Simulation summary

Pt$_{6}$Zn$_{5}$Si (Immm); DFT (r2SCAN); Fermi-level DOS projected onto Pt 5d orbitals (per eV per Pt atom): 0.14; Fermi-level DOS projected onto Zn 3d orbitals (per eV per Zn atom): 0.007; Fermi-level DOS projected onto Si 3p orbitals (per eV per Si atom): 0.28
Ba$_{3}$(CN$_{2}$)$_{2}$ (Immm); DFT (r2SCAN); Fermi-level DOS projected onto Ba 5d orbitals (per eV per Ba atom): 0.21; Fermi-level DOS projected onto C 2p orbitals (per eV per C atom): 0.044; Fermi-level DOS projected onto N 2p orbitals (per eV per N atom): 0.023
TaFe$_{3}$ (Fm$\bar{3}$m); DFT (r2SCAN); Fermi-level DOS projected onto Ta 5d orbitals (per eV per Ta atom): 0.58; Fermi-level DOS projected onto Fe 3d orbitals (per eV per Fe atom): 0.41
Ca$_{2}$ScAg$_{2}$ (P4/mbm); DFT (r2SCAN); Fermi-level DOS projected onto Ca 3d orbitals (per eV per Ca atom): 0.34; Fermi-level DOS projected onto Sc 3d orbitals (per eV per Sc atom): 1.21; Fermi-level DOS projected onto Ag 4d orbitals (per eV per Ag atom): 0.026
Ti5Ir4Ga (P4/mmm); DFT (r2SCAN); Fermi-level DOS projected onto Ti 3d orbitals (per eV per Ti atom): 1.26; Fermi-level DOS projected onto Ir 5d orbitals (per eV per Ir atom): 0.61; Fermi-level DOS projected onto Ga 4s orbitals (per eV per Ga atom): 0.017; Fermi-level DOS projected onto Ga 4p orbitals (per eV per Ga atom): 0.097
Hf$_{3}$AuCN (P$\bar{3}$m1); DFT (r2SCAN); Fermi-level DOS projected onto Hf 5d orbitals (per eV per Hf atom): 0.38; Fermi-level DOS projected onto Au 5d orbitals (per eV per Au atom): 0.081; Fermi-level DOS projected onto C 2p orbitals (per eV per C atom): 0.070; Fermi-level DOS projected onto N 2p orbitals (per eV per N atom): 0.085
TiZnSn (Cmmm); DFT (r2SCAN); Fermi-level DOS projected onto Ti 3d orbitals (per eV per Ti atom): 1.18; Fermi-level DOS projected onto Zn 3d orbitals (per eV per Zn atom): 0.010; Fermi-level DOS projected onto Sn 5s orbitals (per eV per Sn atom): 0.028; Fermi-level DOS projected onto Sn 5p orbitals (per eV per Sn atom): 0.092
Ca2Cu3ZnAs4 (P-4m2); DFT (r2SCAN); Fermi-level DOS projected onto Ca 3d orbitals (per eV per Ca atom): 0.072; Fermi-level DOS projected onto Cu 3d orbitals (per eV per Cu atom): 0.069; Fermi-level DOS projected onto Zn 3d orbitals (per eV per Zn atom): 0.002; Fermi-level DOS projected onto As 4s orbitals (per eV per As atom): 0.021; Fermi-level DOS projected onto As 4p orbitals (per eV per As atom): 0.18
Ir3Ga (Imm2); DFT (r2SCAN); Fermi-level DOS projected onto Ir 5d orbitals (per eV per Ir atom): 0.89; Fermi-level DOS projected onto Ga 4s orbitals (per eV per Ga atom): 0.14; Fermi-level DOS projected onto Ga 4p orbitals (per eV per Ga atom): 0.14
Y$_{5}$Ni$_{2}$Pd (I4/mcm); DFT (r2SCAN); Fermi-level DOS projected onto Y 4d orbitals (per eV per Y atom): 1.07; Fermi-level DOS projected onto Ni 3d orbitals (per eV per Ni atom): 0.28; Fermi-level DOS projected onto Pd 4d orbitals (per eV per Pd atom): 0.18
RuRh$_{5}$ (Cmmm); DFT (r2SCAN); Fermi-level DOS projected onto Ru 4d orbitals (per eV per Ru atom): 1.31; Fermi-level DOS projected onto Rh 4d orbitals (per eV per Rh atom): 0.99
Sr$_{6}$PdZn$_{5}$ (Cmmm); DFT (r2SCAN); Fermi-level DOS projected onto Sr 4d orbitals (per eV per Sr atom): 0.86; Fermi-level DOS projected onto Pd 4d orbitals (per eV per Pd atom): 0.17; Fermi-level DOS projected onto Zn 3d orbitals (per eV per Zn atom): 0.006
Li3PuTi2S6 (C2/m); DFT (r2SCAN); Fermi-level DOS projected onto Pu 6d orbitals (per eV per Pu atom): 0.11; Fermi-level DOS projected onto Pu 5f orbitals (per eV per Pu atom): 0.49; Fermi-level DOS projected onto Ti 3d orbitals (per eV per Ti atom): 0.81; Fermi-level DOS projected onto S 3p orbitals (per eV per S atom): 0.041
Mg3PtGa3Si2 (P-62m); DFT (r2SCAN); Fermi-level DOS projected onto Pt 5d orbitals (per eV per Pt atom): 0.054; Fermi-level DOS projected onto Ga 4s orbitals (per eV per Ga atom): 0.034; Fermi-level DOS projected onto Ga 4p orbitals (per eV per Ga atom): 0.18; Fermi-level DOS projected onto Si 3p orbitals (per eV per Si atom): 0.32
Mn$_{2}$Sn (P6$_{3}$/mmc); DFT (r2SCAN); Fermi-level DOS projected onto Mn 3d orbitals (per eV per Mn atom): 0.53; Fermi-level DOS projected onto Sn 5s orbitals (per eV per Sn atom): 0.016; Fermi-level DOS projected onto Sn 5p orbitals (per eV per Sn atom): 0.21
CaRh$_{6}$Ge$_{3}$Sb (P$\bar{6}$m2); DFT (r2SCAN); Fermi-level DOS projected onto Ca 3d orbitals (per eV per Ca atom): 0.15; Fermi-level DOS projected onto Rh 4d orbitals (per eV per Rh atom): 0.39; Fermi-level DOS projected onto Ge 4s orbitals (per eV per Ge atom): 0.037; Fermi-level DOS projected onto Ge 4p orbitals (per eV per Ge atom): 0.16; Fermi-level DOS projected onto Sb 5s orbitals (per eV per Sb atom): 0.079; Fermi-level DOS projected onto Sb 5p orbitals (per eV per Sb atom): 0.13
Ba$_{4}$Au$_{5}$Ge$_{3}$ (Cm); DFT (r2SCAN); Fermi-level DOS projected onto Ba 5d orbitals (per eV per Ba atom): 0.31; Fermi-level DOS projected onto Au 5d orbitals (per eV per Au atom): 0.054; Fermi-level DOS projected onto Ge 4s orbitals (per eV per Ge atom): 0.035; Fermi-level DOS projected onto Ge 4p orbitals (per eV per Ge atom): 0.38
Ti$_{3}$Ta$_{2}$B$_{6}$ (Cmmm); DFT (r2SCAN); Fermi-level DOS projected onto Ti 3d orbitals (per eV per Ti atom): 0.55; Fermi-level DOS projected onto Ta 5d orbitals (per eV per Ta atom): 0.49; Fermi-level DOS projected onto B 2p orbitals (per eV per B atom): 0.061
Mg$_{2}$Ni (I4/mmm); DFT (r2SCAN); Fermi-level DOS projected onto Ni 3d orbitals (per eV per Ni atom): 0.51
Y$_{2}$Ag$_{3}$MgSe$_{6}$ (C2/m); DFT (r2SCAN); Fermi-level DOS projected onto Ag 4d orbitals (per eV per Ag atom): 0.25; Fermi-level DOS projected onto Y 4d orbitals (per eV per Y atom): 0.072; Fermi-level DOS projected onto Se 4p orbitals (per eV per Se atom): 0.48
LaAuSn$_{2}$ (P2$_{1}$/m); DFT (r2SCAN); Fermi-level DOS projected onto La 5d orbitals (per eV per La atom): 0.30; Fermi-level DOS projected onto La 4f orbitals (per eV per La atom): 0.051; Fermi-level DOS projected onto Au 5d orbitals (per eV per Au atom): 0.044; Fermi-level DOS projected onto Sn 5s orbitals (per eV per Sn atom): 0.029; Fermi-level DOS projected onto Sn 5p orbitals (per eV per Sn atom): 0.12
AuCrSnSe$_{3}$ (Cmcm); DFT (r2SCAN); Fermi-level DOS projected onto Au 5d orbitals (per eV per Au atom): 0.14; Fermi-level DOS projected onto Cr 3d orbitals (per eV per Cr atom): 0.37; Fermi-level DOS projected onto Sn 5s orbitals (per eV per Sn atom): 0.13; Fermi-level DOS projected onto Sn 5p orbitals (per eV per Sn atom): 0.085; Fermi-level DOS projected onto Se 4p orbitals (per eV per Se atom): 0.18
CuNiSe$_{4}$ (C2/m); DFT (r2SCAN); Fermi-level DOS projected onto Cu 3d orbitals (per eV per Cu atom): 0.18; Fermi-level DOS projected onto Ni 3d orbitals (per eV per Ni atom): 0.42; Fermi-level DOS projected onto Se 4p orbitals (per eV per Se atom): 0.38
Nb$_{3}$MoGa$_{2}$C$_{2}$ (P3m1); DFT (r2SCAN); Fermi-level DOS projected onto Nb 4d orbitals (per eV per Nb atom): 0.64; Fermi-level DOS projected onto Mo 4d orbitals (per eV per Mo atom): 0.80; Fermi-level DOS projected onto Ga 4s orbitals (per eV per Ga atom): 0.022; Fermi-level DOS projected onto Ga 4p orbitals (per eV per Ga atom): 0.13; Fermi-level DOS projected onto C 2p orbitals (per eV per C atom): 0.071
ScMgRh5P2 (P4/mmm); DFT (r2SCAN); Fermi-level DOS projected onto Sc 3d orbitals (per eV per Sc atom): 0.25; Fermi-level DOS projected onto Rh 4d orbitals (per eV per Rh atom): 0.86; Fermi-level DOS projected onto P 3p orbitals (per eV per P atom): 0.23
Nb$_{2}$SiC (P6$_{3}$/mmc); DFT (r2SCAN); Fermi-level DOS projected onto Nb 4d orbitals (per eV per Nb atom): 0.42; Fermi-level DOS projected onto Si 3p orbitals (per eV per Si atom): 0.21; Fermi-level DOS projected onto C 2p orbitals (per eV per C atom): 0.087
Mg$_{4}$In$_{2}$Bi (Cmcm); DFT (r2SCAN); Fermi-level DOS projected onto In 5s orbitals (per eV per In atom): 0.097; Fermi-level DOS projected onto In 5p orbitals (per eV per In atom): 0.47; Fermi-level DOS projected onto Bi 6s orbitals (per eV per Bi atom): 0.024; Fermi-level DOS projected onto Bi 6p orbitals (per eV per Bi atom): 0.43
Ba$_{2}$Pd$_{12}$P$_{7}$ (P$\bar{3}$); DFT (r2SCAN); Fermi-level DOS projected onto Ba 5d orbitals (per eV per Ba atom): 0.48; Fermi-level DOS projected onto Pd 4d orbitals (per eV per Pd atom): 0.47; Fermi-level DOS projected onto P 3p orbitals (per eV per P atom): 0.64
Ti$_{11}$Ni$_{4}$ (P4$_{2}$/mnm); DFT (r2SCAN); Fermi-level DOS projected onto Ti 3d orbitals (per eV per Ti atom): 0.91; Fermi-level DOS projected onto Ni 3d orbitals (per eV per Ni atom): 0.34
SrMgGe (P4/nmm); DFT (r2SCAN); Fermi-level DOS projected onto Sr 4d orbitals (per eV per Sr atom): 0.011; Fermi-level DOS projected onto Ge 4s orbitals (per eV per Ge atom): 0.00; Fermi-level DOS projected onto Ge 4p orbitals (per eV per Ge atom): 0.042
La$_{3}$Y$_{2}$In$_{3}$ (Immm); DFT (r2SCAN); Fermi-level DOS projected onto La 5d orbitals (per eV per La atom): 1.34; Fermi-level DOS projected onto La 4f orbitals (per eV per La atom): 0.11; Fermi-level DOS projected onto Y 4d orbitals (per eV per Y atom): 1.08; Fermi-level DOS projected onto In 5s orbitals (per eV per In atom): 0.052; Fermi-level DOS projected onto In 5p orbitals (per eV per In atom): 0.58
MnCo (Cm); DFT (r2SCAN); Fermi-level DOS projected onto Mn 3d orbitals (per eV per Mn atom): 0.27; Fermi-level DOS projected onto Co 3d orbitals (per eV per Co atom): 0.52